Calculations on the cleavage of the Si–N bond in the silicon nitride model cluster Si(OH)3-NHSiH3 by aqueous OH⁻ in the presence of N(CH3)4⁺ (reactants plus 3 explicit H2O, preformed etchant complex conc. 1 M, associative mechanism, alt. to lowest path found) with ωB97M-V/C-PCM//B3LYP-D4 (remark: this method missed its lab check; ωB97M-V's Si-N barriers are far below those from measured etch rates) yield a free energy of activation ΔG_act (25 °C, max. rise from reactants or any prior minimum) of 78.0 kJ/mol.